DFT results

zinc substituting for germanium in a free-standing black-phosphorus-like puckered GeSe monolayer | r²SCAN+rVV10+SOC (remark: an unsure charge correction; such values missed their lab check) | (2+/0) level relative to the valence band maximum -0.81 eV | (2+/0) level's depth below the conduction band minimum 2.38 eV | ε(+2/0) vs. vacuum -5.78 eV | (−/2−) level relative to the valence band maximum 1.78 eV | (−/2−) level's depth below the conduction band minimum -0.22 eV | ε(-1/-2) vs. vacuum -3.19 eV
gaseous ZnClI⁻, doublet, anion of: chloroiodozinc | ωB97X-D3(BJ) | zinc–chlorine distance 2.271 Å | zinc–iodine distance 2.621 Å | bond angle ∠(Cl–Zn–I) 117 degrees